{"formula": "tetragonal CuMnTi2", "sg": "No. 123", "xc": "r²SCAN", "Drude plasma frequency [eV]": 4.36, "vF,rms [×10⁵ m/s]": 3.31, "interconnect figure of merit ρλ [×10⁻¹⁶ Ω m²]": 9.11, "ωp,min [eV]": 4.14, "plasma frequency along the direction where it is highest [eV]": 4.77, "ρλ along the most favorable axis [×10⁻¹⁶ Ω m²]": 7.86}
{"formula": "monoclinic OsCdPb2O6", "sg": "No. 14", "xc": "r²SCAN", "Drude plasma frequency [eV]": 1.43, "vF,rms [×10⁵ m/s]": 2.41, "interconnect figure of merit ρλ [×10⁻¹⁶ Ω m²]": 60.7, "ωp,min [eV]": 1.40, "plasma frequency along the direction where it is highest [eV]": 1.45, "ρλ along the most favorable axis [×10⁻¹⁶ Ω m²]": 58.3}
{"formula": "ScZrV2Sb2", "sg": "I4mm", "xc": "r²SCAN", "Drude plasma frequency [eV]": 2.57, "vF,rms [×10⁵ m/s]": 3.48, "interconnect figure of merit ρλ [×10⁻¹⁶ Ω m²]": 27.1, "ωp,min [eV]": 1.58, "plasma frequency along the direction where it is highest [eV]": 2.95, "ρλ along the most favorable axis [×10⁻¹⁶ Ω m²]": 21.5}
{"formula": "hexagonal Ti4SiC2Sb", "sg": "No. 187", "xc": "r²SCAN", "Drude plasma frequency [eV]": 4.85, "vF,rms [×10⁵ m/s]": 5.18, "interconnect figure of merit ρλ [×10⁻¹⁶ Ω m²]": 11.3, "ωp,min [eV]": 3.47, "plasma frequency along the direction where it is highest [eV]": 5.41, "ρλ along the most favorable axis [×10⁻¹⁶ Ω m²]": 9.24}